Calculated properties

| compound | space group | theory | largest atomic moment [μB] | magnetisation [T] | size of the spin polarisation at Fermi level [%] | lead of parallel spins over the best other order [meV per magnetic atom] |
|---|---|---|---|---|---|---|
| ScFe4Si2 | Pnnm | DFT (r2SCAN) | 2.43 | 0.00 | 0.00 | -7 |